First-principles data

Crystal  Space group  System  Method  Remark  Energy of formation [eV]
ordered Zr₀.₅Ti₀.₅Se₁.₅Te₀.₅  Pm, no. 6  neutral Se-site vacancy (site 3 of 6), 24-atom supercell, referenced to the pure elements  HSE06+D3(BJ)  doubtful: it includes the strain energy of another functional's geometry  4.0
ordered AlP₀.₈Sb₀.₂  Cm, no. 8  neutral P-site vacancy (site 3 of 4), 50-atom supercell, referenced to the pure elements  PBEsol  -  3.9
RbMg4P2As  P4/mmm  neutral Rb vacancy, 32-atom cell, from the pure elements  PET-OMat-S (machine-learned potential)  -  2.2
Ta₅Ga₂Si  Fmmm, no. 69  neutral Si-site vacancy, 32-atom supercell, referenced to the pure elements  BEEF-vdW  doubtful: it includes the strain energy of another functional's geometry  5.1
CuCo2Te4  I41/amd  neutral Cu interstitial, 28-atom cell, from the pure elements  HSE06  doubtful: it includes the strain energy of another functional's geometry  0.5
Mg2Cd3HgTe6  P3m1  neutral Cd vacancy (site 1 of 3), 36-atom cell, from the pure elements  WC  doubtful: it includes the strain energy of another functional's geometry  2.7
MgPd2Cu  P4/mmm  neutral B interstitial, 32-atom cell, from the pure elements  PET-MAD-S 1.6 (machine-learned potential)  doubtful: it relaxed to a cell whose proportions differ from the given one's by over 8%  -0.2
NbV₂  Fd3̄m, no. 227  neutral Nb on the vanadium site, Nb-rich case, periodic cell with 24 atoms  HSE06  doubtful: it includes the strain energy of another functional's geometry  0.1
CaZn₄Si₃  P4/mmm, no. 123  neutral Si-site vacancy (8-fold site), 32-atom supercell, referenced to the pure elements  MACE-MPA-0 (machine-learned potential)  -  0.3
V₄W₅  I4/mmm, no. 139  neutral W on the vanadium site, W-rich case, periodic cell with 27 atoms  LDA  doubtful: it includes the strain energy of another functional's geometry  -0.4
Hf2TaSe6  -  neutral Hf-on-Ta antisite in a sheet, 36-atom cell, from the pure elements  PBEsol  -  -1.6
ordered Sn₀.₂₅Ge₀.₅Si₀.₂₅O₂  Cmmm, no. 65  neutral interstitial Li, 24-atom supercell, referenced to the pure elements  SevenNet-l3i5 (machine-learned potential)  -  -0.4